{"formula": "Ru(PF₂)₂(PF₃)₂/Ru(0001) adsorption system", "xc": "rev-vdW-DF2", "remark": "this method missed its lab check", "energy of formation from Ru(s), HF(g), PH₃(g) and H₂(g) [eV]": -10.61}
{"formula": "MoO adsorbed on the Mo/N-terminated (001) surface of β-Mo₂N", "xc": "RPBE//rev-vdW-DF2", "remark": "the same calculation in rev-vdW-DF2 missed its lab check", "energy of formation from Mo(s), H₂O(g) and H₂(g) [eV]": 0.75}
{"formula": "Ti(CH2) adsorbed on Si-terminated C49-TiSi2(021) (axes a < c < b)", "xc": "r²SCAN+rVV10//rev-vdW-DF2", "remark": "the same calculation in rev-vdW-DF2 missed its lab check", "energy of formation from Ti(s), CH₄(g) and H₂(g) [eV]": 0.03}
{"formula": "V_O in amorphous In-Ga-Zn-O (In:Ga:Zn = 10:1:1 at. ratio)", "case": "mean over 5 sites with 3 In around the O site, Fermi level at the conduction band minimum, against ½O2", "xc": "HSE06", "remark": "a learned potential made the glass; not checked against measurements", "charged-state formation energy (q = +2) [eV]": 2.50}
{"formula": "one F atom replacing one O atom in amorphous In-Ga-Zn oxide (In:Ga:Zn atomic ratio 2:1:2)", "case": "fourfold O site in the pristine host with Ga at 1.82 Å and In at 2.17, 2.27 and 2.31 Å, EF = EC, ½F₂ and ½O₂ as references", "xc": "HSE06 (relaxed in HSE06)", "remark": "a learned potential made the glass; not checked against measurements; one site in one model", "charged-state formation energy (q = +1) [eV]": -0.56}
{"formula": "oxygen vacancy near the a-Al₂O₃/a-InGa₃Zn₂O₈ interface", "case": "5.2 Å from interface 1 in a-Al₂O₃, coordinated by 4 Al, EF at the a-InGa₃Zn₂O₈ VBM, chemical potential referenced to O₂ molecules", "xc": "HSE06", "remark": "one site in one model; a lower structure may be missing; not checked against measurements", "ΔHf (q = +2) [eV]": -0.81}
{"formula": "O₂ molecule at an interstitial site in amorphous InGaZnO with an In:Ga:Zn ratio of 3:1:1", "case": "site next to a void, relaxing at q = 0 to triplet O₂ with no O–metal bonds, Fermi level at the CBM, referenced to gas-phase O₂", "xc": "HSE06", "remark": "a learned potential made the glass; not checked against measurements, and a related check on crystals missed; without dispersion; one site in one model", "charged-state formation energy (q = 0) [eV]": 1.23}
{"formula": "substitutional nitrogen impurity (N_O) in an amorphous oxide of Ga and Zn in the atomic ratio 1:1", "case": "n-type limit (EF at the CBM), chemical potentials set by ½N₂ and ½O₂, original first shell of the O site: Ga at 1.79 Å, Zn at 1.90 and 1.95 Å", "xc": "HISS", "remark": "a learned potential made the glass; not checked against measurements, and a related check on crystals missed; a single hole may be bound too weakly; one site in one model", "charged-state formation energy (q = 0) [eV]": 4.61}
{"formula": "c-[CCHCHCHCH] adsorbed on Al₃Ti(110) with Al termination", "xc": "rev-vdW-DF2", "remark": "this method missed its lab check", "formation energy referenced to gas-phase CH₄ and H₂ [eV]": 5.83}
{"formula": "Mo(CO)₅ adsorbed on the silicon-terminated (112) face of tetragonal MoSi₂ already carrying 15.7 silicon adatoms per square nanometer", "case": "in-plane cell area 1.65 nm²", "xc": "r²SCAN+rVV10//rev-vdW-DF2", "remark": "the same calculation in rev-vdW-DF2 missed its lab check on clean surfaces; the search may have missed a lower arrangement of the layer; the layer is metastable", "energy of formation from Mo(s), CH₄(g), H₂O(g) and H₂(g) [eV]": 9.61, "ΔΔE_ads vs. clean surface (positive = weaker binding) [eV]": -0.08}
{"formula": "F occupying the oxygen site in a-Ga₂O₃", "case": "mean across sites, EF at CBM, reservoirs ½F₂ and ½O₂", "xc": "HSE06", "remark": "a learned potential made the glass; not checked against measurements", "charged-state formation energy (q = +1) [eV]": 0.44, "charged-state formation energy (q = -1) [eV]": 0.38}
{"formula": "oxygen vacancy near the a-Al₂O₃/a-InGaZn₄O₇ interface", "case": "6.7 Å from interface 2 in a-InGaZn₄O₇, coordinated by 1 Ga, 1 In and 1 Zn, EF at the a-InGaZn₄O₇ VBM, chemical potential referenced to O₂ molecules", "xc": "HSE06", "remark": "one site in one model; not checked against measurements", "ΔHf (q = +1) [eV]": 2.23, "ΔHf (q = 0) [eV]": 3.79}
{"formula": "O₂ molecule at an interstitial site in amorphous InGaZnO with an In:Ga:Zn ratio of 5:1:6", "case": "at a site beside a void where it rests at charge 0 as a triplet O2 molecule, with O bonded to Zn at 2.33 Å, and O bonded to In at 2.56 Å, Fermi level at the conduction band minimum, against O2 gas", "xc": "DD-PBE0", "remark": "a learned potential made the glass; not checked against measurements, and a related check on crystals missed; without dispersion; one site in one model; includes a lasting rearrangement of the glass", "charged-state formation energy (q = -1) [eV]": 0.45}
{"formula": "NH₂(ads) on Rh(111) with an initial acetylacetonate coverage of 1.3 per nm²", "case": "1.57 nm² cell, acac: acetylacetonate", "xc": "RPBE//rev-vdW-DF2", "remark": "the same calculation in rev-vdW-DF2 missed its lab check on clean surfaces", "formation energy referenced to gas-phase NH₃ and H₂ [eV]": 0.11}
{"formula": "Mo(cyclo[CCHCHCHCHCH])(C₆H₆) on Mo(110)", "xc": "optB88-vdW//rev-vdW-DF2", "remark": "the same calculation in rev-vdW-DF2 missed its lab check", "energy of formation from Mo(s), CH₄(g) and H₂(g) [eV]": 9.50}
{"formula": "cyclo[CCHCHCHCHCH](ads) on Ir(211)", "xc": "r²SCAN+rVV10//rev-vdW-DF2", "remark": "the same calculation in rev-vdW-DF2 missed its lab check", "formation energy referenced to gas-phase CH₄ and H₂ [eV]": 4.96}